{"formula": "L12 SnNi3", "sg": "Pm-3m", "case": "Zr(Ni) defect, site fraction 1/24", "xc": "DFT-r2SCAN", "DOS near E_F (about ±0.4 eV) [states/eV per atom]": 0.627}
{"formula": "orthorhombic Sn8CuY4", "sg": "Pmm2", "case": "Lu(Y) defect (site 2 of 4), site fraction 1/8", "xc": "SG4", "remark": "doubtful", "DOS near E_F (about ±0.4 eV) [states/eV per atom]": 0.373}
{"formula": "tetragonal Al3Ru4B2", "sg": "P4/mmm", "case": "V(Al)⁰ defect (next to 2 Al, 4 B and 8 Ru), supercell size: 36 atoms", "xc": "optB88-vdW", "DOS near E_F (about ±0.4 eV) [states/eV per atom]": 0.431}
{"formula": "tetragonal Al3Cu2Ru", "sg": "P4/mmm", "case": "C(i)⁰ defect, supercell size: 24 atoms", "xc": "optB88-vdW", "DOS near E_F (about ±0.4 eV) [states/eV per atom]": 0.227}
{"formula": "trigonal Rh7Ir2", "sg": "P-31m", "case": "Pt(Ir) defect, site fraction 1/6", "xc": "vdW-DF-C09", "DOS near E_F (about ±0.4 eV) [states/eV per atom]": 1.317}
{"formula": "Nb6RuAu", "sg": "Pm-3", "case": "Ag substituting for Au, 1 in 4", "xc": "DFT-HSE06", "DOS near E_F (about ±0.4 eV) [states/eV per atom]": 0.582}
{"formula": "rhombohedral AlPdSrBa", "sg": "R3m", "xc": "r2SCAN+SOC", "DOS near E_F (about ±0.4 eV) [states/eV per atom]": 0.865}
{"formula": "tetragonal Co6MoTi", "sg": "P4/mmm", "xc": "HISS", "DOS near E_F (about ±0.4 eV) [states/eV per atom]": 0.347}
{"formula": "monoclinic ordered Ba0.75Ca0.25", "sg": "C2/m", "xc": "DFT-HSE06", "DOS near E_F (about ±0.4 eV) [states/eV per atom]": 1.429}
{"formula": "cubic In2La6NO", "sg": "Fm-3m", "case": "Sn(In) defect, site fraction 1/8", "xc": "DFT-HSE06", "remark": "doubtful", "DOS near E_F (about ±0.4 eV) [states/eV per atom]": 0.397}
{"formula": "hexagonal Mo3TiN4", "sg": "P63/mmc", "case": "C(N) defect (next to 6 Mo), 12.5% C-doped", "xc": "HSE12", "DOS near E_F (about ±0.4 eV) [states/eV per atom]": 0.323}
{"formula": "triclinic Cu2RuSc8", "sg": "P-1", "case": "Sc(i)⁰ defect, supercell size: 33 atoms", "xc": "DFT (LDA)", "DOS near E_F (about ±0.4 eV) [states/eV per atom]": 0.967}
{"formula": "Ti3GeN", "sg": "Cmcm", "case": "neutral N vacancy, 30-atom cell", "xc": "r2SCAN+D3(BJ)", "DOS near E_F (about ±0.4 eV) [states/eV per atom]": 0.592}
{"formula": "tetragonal NbSi4C5", "sg": "I-4m2", "case": "C(Si)⁰ defect (site 2 of 2), supercell size: 50 atoms", "xc": "DFT-PBEsol", "DOS near E_F (about ±0.4 eV) [states/eV per atom]": 0.257}
{"formula": "Ti2RhN", "sg": "R-3m", "case": "P substituting for N, 1 in 7", "xc": "DFT-r2SCAN", "DOS near E_F (about ±0.4 eV) [states/eV per atom]": 0.662}
{"formula": "rhombohedral CoFe4Ge2", "sg": "R-3m", "case": "Au(Fe) defect (next to 3 Co, 7 Fe and 4 Ge), site fraction 1/16", "xc": "DFT-PBEsol", "DOS near E_F (about ±0.4 eV) [states/eV per atom]": 0.647, "spin polarization P close to the Fermi level [%]": -10.74, "total spin magnetic moment of the cell [μB]": 34.53, "maximum site-projected spin moment [μB]": 2.479}
{"formula": "monoclinic Sc3SiSe2", "sg": "C2/c", "case": "V(Sc)⁰ defect (site 2 of 2), supercell size: 36 atoms", "xc": "r2SCAN+D3(BJ)-ATM", "DOS near E_F (about ±0.4 eV) [states/eV per atom]": 0.249}
{"formula": "Pd9PtAl4", "sg": "P1", "case": "far pair", "xc": "DFT-PBEsol", "DOS near E_F (about ±0.4 eV) [states/eV per atom]": 0.377}
{"formula": "monoclinic Co3Zr2Si5", "sg": "C2/c", "case": "Co(Si)⁰ defect (site 2 of 3), supercell size: 40 atoms", "xc": "DFT-r2SCAN", "DOS near E_F (about ±0.4 eV) [states/eV per atom]": 0.376, "spin polarization P close to the Fermi level [%]": -4.88, "total spin magnetic moment of the cell [μB]": 3.764, "maximum site-projected spin moment [μB]": 1.520}
{"formula": "trigonal Co2RhLa6", "sg": "P-31m", "case": "Zr(La) defect, site fraction 1/18", "xc": "r2SCAN+rVV10+SOC", "DOS near E_F (about ±0.4 eV) [states/eV per atom]": 0.929}
{"formula": "MgCoZn11", "sg": "P-1", "case": "neutral Zn vacancy (next to 2 Co and 8 Zn), 26-atom cell", "xc": "DFT-HSE06", "DOS near E_F (about ±0.4 eV) [states/eV per atom]": 0.255}
{"formula": "hexagonal Ga3Zr5", "sg": "P63/mcm", "case": "vanadium dopant on a Zr site (8-fold site), site fraction 1/20", "xc": "DFT-HSE06", "DOS near E_F (about ±0.4 eV) [states/eV per atom]": 0.662}
{"formula": "Nb2W2STe7", "sg": "P3m1", "case": "neutral Te interstitial, 36-atom cell", "xc": "DFT-HSE06", "remark": "doubtful: the cell, or its vacuum, may be too small for this result", "DOS near E_F (about ±0.4 eV) [states/eV per atom]": 0.331}
{"formula": "orthorhombic Ti3NSe", "sg": "Cmcm", "case": "Te(Se) defect, site fraction 1/6", "xc": "DFT-PBEsol", "DOS near E_F (about ±0.4 eV) [states/eV per atom]": 0.647}
{"formula": "cubic AlCuIrMg", "sg": "F-43m", "xc": "DFT-r2SCAN", "remark": "doubtful", "DOS near E_F (about ±0.4 eV) [states/eV per atom]": 0.360}
{"formula": "W2Ru5Co", "sg": "Amm2", "case": "neutral W vacancy (site 1 of 2), 32-atom cell", "xc": "DFT-r2SCAN", "DOS near E_F (about ±0.4 eV) [states/eV per atom]": 0.898}
{"formula": "hexagonal SnIn2Ni6Sb", "sg": "P-6m2", "xc": "DFT-r2SCAN", "DOS near E_F (about ±0.4 eV) [states/eV per atom]": 0.577}
{"formula": "Cu3Au-type Ir3Ta", "case": "Fe(Ir) defect, site fraction 1/24", "xc": "DFT-r2SCAN", "DOS near E_F (about ±0.4 eV) [states/eV per atom]": 0.397}
{"formula": "tetragonal Al3Ni2Ti", "sg": "P4/mmm", "case": "Mo(Ti) defect, site fraction 1/4", "xc": "TASK", "DOS near E_F (about ±0.4 eV) [states/eV per atom]": 0.439}
{"formula": "monoclinic GaY4TeSe2", "sg": "P2/m", "case": "Se(Ga)⁰ defect, supercell size: 32 atoms", "xc": "HSE03", "DOS near E_F (about ±0.4 eV) [states/eV per atom]": 0.324}
{"formula": "rhombohedral ordered BaMg1.5Zn0.5", "sg": "R-3m", "case": "In(Mg) defect, site fraction 1/12", "xc": "AM05", "DOS near E_F (about ±0.4 eV) [states/eV per atom]": 0.838}
{"formula": "hexagonal WTaS2Te2", "sg": "P-6m2", "case": "Nb(Ta) defect, 25% Nb-doped", "xc": "OFR2", "remark": "doubtful: the cells may differ in a second way, such as a distortion that only some of them made, so their differences needn't come from the stated change", "DOS near E_F (about ±0.4 eV) [states/eV per atom]": 0.567}